First-principles data

- tetragonal CdMg$_3$Se$_4$ (P$\bar{4}$m2): LDA lowest optical phonon frequency at Γ (imaginary shown as negative) 43.88 cm^-1
- trigonal SnTi$_2$O$_6$ (P$\bar{3}$1m): MACE-MPA-0 (machine-learned potential) lowest optical phonon frequency at Γ (imaginary shown as negative) 30.64 cm^-1
- orthorhombic NbTa$_3$ (Cmcm): PET-OMAD-S (machine-learned potential) lowest optical phonon frequency at Γ (imaginary shown as negative) 69.12 cm^-1
- orthorhombic Sn$_3$Si$_2$ (Imm2), -0.5% uniaxial strain along [010]: r²SCAN lowest optical phonon frequency at Γ (imaginary shown as negative) 39.49 cm^-1
- tetragonal HgBeGe$_2$As$_4$ (I$\bar{4}$2m): r²SCAN lowest optical phonon frequency at Γ (imaginary shown as negative) 52.32 cm^-1
- cubic PdYLiSi (F$\bar{4}$3m): SevenNet-0 (machine-learned potential) lowest optical phonon frequency at Γ (imaginary shown as negative) 114.0 cm^-1
- trigonal Al$_4$In$_2$P$_3$Sb$_3$ (P3m1): PET-OMAD-S (machine-learned potential) lowest optical phonon frequency at Γ (imaginary shown as negative) 30.86 cm^-1
- tetragonal PdNb$_6$Mo (I4/mmm): HSE lowest optical phonon frequency at Γ (imaginary shown as negative) 126.5 cm^-1
- hexagonal NaKRbP (P6$_3$mc): HSE lowest optical phonon frequency at Γ (imaginary shown as negative) 52.50 cm^-1
- 1T-HfSe2 (P-3m1), +0.5% uniaxial strain along [0001]: rev-vdW-DF2 lowest optical phonon frequency at Γ (imaginary shown as negative) 93.57 cm^-1, average lattice thermal conductivity at 300 K 8.116 W/m·K, κ$_{lat}$ ⊥ c at 300 K 11.02 W/m·K, lattice contribution to the c-axis thermal conductivity at 300 K 2.313 W/m·K, average lattice thermal conductivity of the isotopically pure crystal at 300 K 8.195 W/m·K
- tetragonal NiCaPN (P4/nmm): HSE lowest optical phonon frequency at Γ (imaginary shown as negative) 160.2 cm^-1
- triclinic OsSi$_4$As$_4$ (P1), on the lattice of OsSi4P4: GGA-PBEsol lowest optical phonon frequency at Γ (imaginary shown as negative) 124.9 cm^-1, ⟨ε$_∞$⟩ 16.17, orientationally averaged refractive index in the long-wavelength limit 4.021
- cubic Au$_3$AsSe$_4$ (P$\bar{4}$3m): LDA lowest optical phonon frequency at Γ (imaginary shown as negative) 13.82 cm^-1
- tetragonal GaSnCu$_2$P$_4$ (I$\bar{4}$): GGA-PBEsol lowest optical phonon frequency at Γ (imaginary shown as negative) 85.50 cm^-1, basal-plane ρ$_e$-ph at 300 K 34.12 μΩ-cm, phonon-limited resistivity along the c axis at 300 K 26.69 μΩ-cm, EPC constant λ 0.580, electron mean free path λ (300 K) 6.813 nm
- rhombohedral AlBAsSb (R3m): r²SCAN (remark: metallic, and in good metals electrons carry most of the heat; the lattice part leaves out scattering by electrons, so may be too high) lowest optical phonon frequency at Γ (imaginary shown as negative) 67.92 cm^-1, average lattice thermal conductivity at 300 K 13.15 W/m·K, κ$_{lat}$ ⊥ c at 300 K 12.78 W/m·K, lattice contribution to the c-axis thermal conductivity at 300 K 13.91 W/m·K, average lattice thermal conductivity of the isotopically pure crystal at 300 K 13.33 W/m·K
- tetragonal Mg$_4$SSe$_3$ (I$\bar{4}$2m): r²SCAN lowest optical phonon frequency at Γ (imaginary shown as negative) 91.19 cm^-1, ⟨ε$_∞$⟩ 4.131, orientationally averaged refractive index in the long-wavelength limit 2.032, optical birefringence (extraordinary minus ordinary) 0.001